Simulation summary

- Mg$_5$PbS$_3$Se$_3$ [No. 8]: PET-MAD-S 1.6+D3(BJ) (machine-learned potential) arithmetic mean of the Voigt and Reuss shear moduli 11.28 GPa, Young's modulus E in the Hill approximation 31.38 GPa, isotropic Poisson ratio (VRH) 0.391, longitudinal sound speed in the polycrystalline material 4.204 km/s, v$_t$ (polycrystal) 1.781 km/s, elastic-constant Debye temperature T$_D$ 203.0 K
- 2H-niobium disulphide, at 8 GPa: PBE+D3(BJ) lowest zone-center optical phonon frequency (negative if imaginary) 20.73 cm^-1
- CrTaO$_4$ (chromium tantalate) [No. 65], -1% biaxial strain in the (001) plane: DFT-PBE magnetic moment per atom 0.50 μ_B/atom
- Ga$_3$InAl$_2$As$_6$ [No. 157], +1.6% biaxial strain in the (0001) plane: DFT-PBEsol (remark: doubtful: the gap is so narrow that the bands may be inverted) harmonic average of the effective mass of holes over crystal directions 0.077 m0
- HfO$_2$ (hafnium dioxide) [No. 137]: DFT-PBEsol lowest zone-center optical phonon frequency (negative if imaginary) 101.2 cm^-1, average high-frequency dielectric constant 5.030 [experiment: HfO2 (phase not stated): electronic permittivity 4 (refractive index squared)]
- NbSe2, sheet, +1.2% biaxial strain in its plane: DFT-r2SCAN lowest zone-center optical phonon frequency (negative if imaginary) 126.1 cm^-1
- β-tin(IV) nitride: PET-OMat-S (machine-learned potential) (remark: without LO-TO splitting) maximum zone-center phonon frequency (no LO-TO splitting) 735 cm^-1
- ordered Ge$_{0.75}$Si$_{0.25}$ [No. 156]: PET-OMAD-S (machine-learned potential) atomic volume 22.0 Å3/atom